Calculated properties

antipolar orthorhombic (Pbca) Hf0.75Zr0.25O2 with Al on 12.5% of the cation sites and compensating vacancies on 3.12% of the O sites, stress-free, one quasi-random Hf21Zr7Al4O62 cell
functional: r²SCAN
remark: not checked against measurements
energy referenced to the polar Pca21 structure: 7.0 meV per formula unit

tetragonal (P42/nmc) Hf0.25Zr0.75O2 with Ge on 3.12% of the cation sites, stress-free, one quasi-random Zr24Hf7GeO64 cell
functional: r²SCAN+rVV10
remark: this method missed its lab check
energy referenced to the polar Pca21 structure: 9.7 meV per formula unit

germanium and cerium co-doped ZrO₂, antipolar orthorhombic phase (Pbca), at 3.12% and 3.12% of cation sites, respectively, zero stress, one Zr₃₀GeCeO₆₄ special quasirandom structure (SQS)
functional: GGA-PBEsol
remark: not checked against measurements
energy referenced to the polar Pca21 structure: 5.4 meV per formula unit

Pbcn-phase Hf₀.₇₅Zr₀.₂₅O₂ with Ti substituting 6.25% of the cations, zero stress, one Hf₂₃Zr₇Ti₂O₆₄ special quasirandom structure (SQS)
functional: r²SCAN
remark: not checked against measurements
energy referenced to the polar Pca21 structure: 11.1 meV per formula unit

strontium and niobium co-doped tetragonal-phase HfO₂ (P42/nmc), at 3.12% and 6.25% of cation sites, respectively, zero stress, one Hf₂₉Nb₂SrO₆₄ special quasirandom structure (SQS)
functional: HSE06 on r²SCAN+rVV10 geometries
remark: the same calculation in r2SCAN+rVV10 missed its lab check; the tetragonal cell is distorted, and is tetragonal only on average
energy referenced to the polar Pca21 structure: 38.8 meV per formula unit

HfO₂ in the tetragonal P42/nmc structure with Ho replacing 6.25% of the cations, charge-balanced by vacancies on 1.56% of the O sites, zero stress, one Hf₃₀Ho₂O₆₃ special quasirandom structure (SQS)
functional: r²SCAN
remark: the same calculation in r2SCAN+rVV10 missed its lab check; the tetragonal cell has distorted in this method
energy referenced to the polar Pca21 structure: 43.2 meV per formula unit

tetragonal (P42/nmc) Hf0.5Zr0.5O2 with Sr on 6.25% of the cation sites and Ta on 12.5% of the cation sites, stress-free, one quasi-random Hf13Zr13Ta4Sr2O64 cell
functional: HSE06 on r²SCAN+rVV10 geometries
remark: the same calculation in r2SCAN+rVV10 missed its lab check; the tetragonal cell is distorted, and is tetragonal only on average
energy referenced to the polar Pca21 structure: 9.2 meV per formula unit

non-polar orthorhombic (Pbcn) Hf0.5Zr0.5O2 with S on 1.56% of the anion sites, zero stress, one Hf₁₆Zr₁₆O₆₃S special quasirandom structure (SQS)
functional: GGA-PBEsol
remark: not checked against measurements
energy referenced to the polar Pca21 structure: 67.8 meV per formula unit

cation-anion co-doped m-Hf₀.₅Zr₀.₅O₂ (P21/c), Y on 6.25% of cation sites, H on 3.12% of anion sites, zero stress, one Hf₁₅Zr₁₅Y₂O₆₂H₂ special quasirandom structure (SQS)
functional: r²SCAN+rVV10
remark: not checked against measurements
energy referenced to the polar Pca21 structure: -30.6 meV per formula unit

antipolar orthorhombic (Pbca) HfO2 with N on 1.56% of the anion sites and F on 1.56% of the anion sites, unstrained Hf₃₂O₆₂NF supercell
functional: GGA-PBEsol
remark: not checked against measurements
energy referenced to the polar Pca21 structure: -15.1 meV per formula unit

Sc-doped antipolar orthorhombic Pbca Hf₀.₇₅Zr₀.₂₅O₂ with 6.25% Sc on the cation sites and 1.56% charge-compensating O vacancies on the O sites, zero stress, one Hf₂₃Zr₇Sc₂O₆₃ special quasirandom structure (SQS)
functional: r²SCAN+rVV10
remark: not checked against measurements
energy referenced to the polar Pca21 structure: -16.1 meV per formula unit

P21/c HfO₂ with 6.25% of the cations replaced by Sc and 3.12% by W, zero stress, one Hf₂₉Sc₂WO₆₄ special quasirandom structure (SQS)
functional: GGA-PBEsol
remark: not checked against measurements
energy referenced to the polar Pca21 structure: -59.8 meV per formula unit

Ca-doped antipolar orthorhombic Pbca Hf₀.₂₅Zr₀.₇₅O₂ with 6.25% Ca on the cation sites and 3.12% charge-compensating O vacancies on the O sites, zero stress, one Zr₂₃Hf₇Ca₂O₆₂ special quasirandom structure (SQS)
functional: r²SCAN+rVV10
remark: not checked against measurements
energy referenced to the polar Pca21 structure: -16.6 meV per formula unit

barium and tantalum co-doped ZrO₂, antipolar orthorhombic phase (Pbca), at 3.12% and 6.25% of cation sites, respectively, zero stress, one Zr₂₉Ta₂BaO₆₄ special quasirandom structure (SQS)
functional: GGA-PBEsol
remark: not checked against measurements
energy referenced to the polar Pca21 structure: -12.3 meV per formula unit

antipolar orthorhombic (Pbca) ZrO2 with Se on 3.12% of the anion sites, unstrained Zr₃₂O₆₂Se₂ supercell
functional: r²SCAN
remark: not checked against measurements
energy referenced to the polar Pca21 structure: -15.8 meV per formula unit

P21/c monoclinic ZrO₂ in which N occupies 3.12% and F occupies 3.12% of the anion sites, unstrained Zr₃₂O₆₀N₂F₂ supercell
functional: GGA-PBEsol
remark: not checked against measurements
energy referenced to the polar Pca21 structure: -58.6 meV per formula unit

Ga-doped antipolar orthorhombic Pbca Hf₀.₂₅Zr₀.₇₅O₂ with 12.5% Ga on the cation sites and 3.12% charge-compensating O vacancies on the O sites, zero stress, one Zr₂₁Hf₇Ga₄O₆₂ special quasirandom structure (SQS)
functional: r²SCAN+rVV10
remark: not checked against measurements; the polar phase is strongly distorted
energy referenced to the polar Pca21 structure: 18.8 meV per formula unit

cation-anion co-doped m-Hf₀.₅Zr₀.₅O₂ (P21/c), La on 3.12% of cation sites, F on 1.56% of anion sites, zero stress, one Zr₁₆Hf₁₅LaO₆₃F special quasirandom structure (SQS)
functional: HSE06 on r²SCAN+rVV10 geometries
remark: not checked against measurements
energy referenced to the polar Pca21 structure: -57.3 meV per formula unit

barium and tungsten co-doped o-Hf₀.₅Zr₀.₅O₂ (Pbcn), dopant contents 6.25% Ba and 6.25% W of cation sites, zero stress, one Hf₁₄Zr₁₄Ba₂W₂O₆₄ special quasirandom structure (SQS)
functional: r²SCAN
remark: not checked against measurements
energy referenced to the polar Pca21 structure: -4.3 meV per formula unit

yttrium and tungsten co-doped tetragonal-phase ZrO₂ (P42/nmc), at 6.25% and 3.12% of cation sites, respectively, zero stress, one Zr₂₉Y₂WO₆₄ special quasirandom structure (SQS)
functional: r²SCAN+rVV10
remark: this method missed its lab check
energy referenced to the polar Pca21 structure: 7.8 meV per formula unit

Hf₀.₂₅Zr₀.₇₅O₂ in the tetragonal P42/nmc structure with Mg replacing 3.12% of the cations, charge-balanced by vacancies on 1.56% of the O sites, zero stress, one Zr₂₄Hf₇MgO₆₃ special quasirandom structure (SQS)
functional: r²SCAN+rVV10
remark: this method missed its lab check
energy referenced to the polar Pca21 structure: 26.2 meV per formula unit

monoclinic Hf₀.₅Zr₀.₅O₂, space group P21/c, doped with lithium (6.25% of cation sites) and containing 4.69% compensating oxygen vacancies, zero stress, one Hf₁₅Zr₁₅Li₂O₆₁ special quasirandom structure (SQS)
functional: HSE06 on r²SCAN+rVV10 geometries
remark: not checked against measurements; the polar phase is strongly distorted
energy referenced to the polar Pca21 structure: -56.2 meV per formula unit

monoclinic (P21/c) Hf0.5Zr0.5O2 with Si on 6.25% of the cation sites and uncompensated vacancies on 1.56% of the O sites, stress-free, one quasi-random Hf15Zr15Si2O63 cell
functional: r²SCAN
remark: not checked against measurements
energy referenced to the polar Pca21 structure: -49.3 meV per formula unit

calcium and molybdenum co-doped HfO₂, antipolar orthorhombic phase (Pbca), at 3.12% and 3.12% of cation sites, respectively, zero stress, one Hf₃₀CaMoO₆₄ special quasirandom structure (SQS)
functional: DFT-LDA
remark: not checked against measurements
energy referenced to the polar Pca21 structure: -19.7 meV per formula unit